DFT (r2SCAN) gives Cs$_{2}$CaMgSb$_{2}$ (space group No. 115) a density of 3.954 g/cm3, a ⟨d$_{NN}$⟩ of 3.379 angstrom, an a-axis lattice constant of 5.187 angstrom, a c-axis lattice parameter of 8.955 angstrom and a mean bond length at the Cs site for 9-fold coordination of 4.065 angstrom.

hybrid DFT (HSE06) gives LiCuAl$_{2}$Se$_{2}$S$_{2}$ (space group No. 81) (2/2 SL) a density of 3.476 g/cm3, a ⟨d$_{NN}$⟩ of 2.341 angstrom, an a-axis lattice constant of 5.578 angstrom, a c-axis lattice parameter of 10.64 angstrom, a mean bond length at the Se site for 4-fold coordination of 2.430 angstrom and a mean bond length at the S site for 4-fold coordination of 2.335 angstrom.

DFT (r2SCAN) gives Hg2SnGeAs4 (space group I-4) a density of 6.863 g/cm3, a ⟨d$_{NN}$⟩ of 2.529 angstrom, an a-axis lattice constant of 6.062 angstrom, a c-axis lattice parameter of 11.75 angstrom and a mean bond length at the As site for 4-fold coordination of 2.601 angstrom.

hybrid DFT (HSE06) gives NaLiTa$_{2}$O$_{6}$ (space group No. 146) (2/2 SL) a density of 7.167 g/cm3, a ⟨d$_{NN}$⟩ of 1.980 angstrom, an a-axis lattice constant of 5.340 angstrom, a c-axis lattice parameter of 27.47 angstrom, a mean bond length at the Li site for 6-fold coordination of 2.247 angstrom and a mean bond length at the Na site for 6-fold coordination of 2.409 angstrom.

DFT-PBEsol predicts that TbYCuInC (space group Pmmm) (3 + 3 superlattice) has a density of 7.654 g/cm3, a ⟨d$_{NN}$⟩ of 2.387 angstrom, an a-axis lattice constant of 3.870 angstrom, a b-axis lattice constant of 4.951 angstrom, a c-axis lattice parameter of 14.88 angstrom and a mean bond length at the Y site for 2-fold coordination of 2.500 angstrom.

HSE06+D3 predicts that berndtite (tin disulfide) (space group No. 164) has a density of 4.334 g/cm3, a ⟨d$_{NN}$⟩ of 2.557 angstrom, an a-axis lattice constant of 3.648 angstrom, a c-axis lattice parameter of 6.079 angstrom and a mean bond length at the S site for 3-fold coordination of 2.557 angstrom. When it is measured, the density is 4.5 g/cm³ (hexagonal) and a = 3.638 Å (2H).

DFT (r2SCAN) gives Ti$_{6}$ZnSn (space group No. 123) (2/2 SL) a density of 5.762 g/cm3, a ⟨d$_{NN}$⟩ of 2.845 angstrom, an a-axis lattice constant of 4.062 angstrom, a c-axis lattice parameter of 16.46 angstrom, a mean bond length at the Sn site for 12-fold coordination of 2.925 angstrom and a mean bond length at the Zn site for 12-fold coordination of 2.846 angstrom.

DFT (r2SCAN) gives BaSrNi$_{2}$Zn$_{2}$Si$_{2}$Ge$_{2}$ (space group No. 3) (2/2 SL) a density of 5.956 g/cm3, a ⟨d$_{NN}$⟩ of 2.606 angstrom, an a-axis lattice constant of 5.990 angstrom, a b-axis lattice constant of 12.08 angstrom, a c-axis lattice parameter of 5.993 angstrom and a β angle of the conventional unit cell of 119.9 °.

DFT (r2SCAN) predicts that ordered PbSe$_{0.5}$S$_{0.5}$ (space group No. 166) (2/2 SL) has a density of 7.779 g/cm3, a ⟨d$_{NN}$⟩ of 3.028 angstrom, an a-axis lattice constant of 4.297 angstrom, a c-axis lattice parameter of 42.09 angstrom, a mean bond length at the S site for 6-fold coordination of 3.001 angstrom and a mean bond length at the Se site for 6-fold coordination of 3.076 angstrom.

DFT-PBEsol predicts that SmInTeSe (space group No. 160) (1/1 SL) has a density of 6.534 g/cm3, a ⟨d$_{NN}$⟩ of 3.047 angstrom, an a-axis lattice constant of 4.315 angstrom, a c-axis lattice parameter of 22.30 angstrom, a mean bond length at the Te site for 6-fold coordination of 3.173 angstrom and a mean bond length at the Se site for 6-fold coordination of 3.052 angstrom.

r2SCAN+D3(BJ) predicts that ZrSnS$_{2}$TeSe (space group No. 6) (2/2 SL) has a density of 5.074 g/cm3, a ⟨d$_{NN}$⟩ of 2.624 angstrom, an a-axis lattice constant of 6.702 angstrom, a b-axis lattice constant of 3.754 angstrom, a c-axis lattice parameter of 25.01 angstrom and a β angle of the conventional unit cell of 90.07 °.

DFT (r2SCAN) gives MgCdScN (space group No. 13) (2/2 SL) a density of 4.513 g/cm3, a ⟨d$_{NN}$⟩ of 2.402 angstrom, an a-axis lattice constant of 7.800 angstrom, a b-axis lattice constant of 6.631 angstrom, a c-axis lattice parameter of 5.750 angstrom and a β angle of the conventional unit cell of 104.5 °.